Crystal	Space group	Functional	Mean atomic volume [Å3/atom]
ZnLiRbSe2	#119	hybrid DFT (HSE06)	24.8
TiWTa2C4	#119	DFT (r2SCAN)	10.7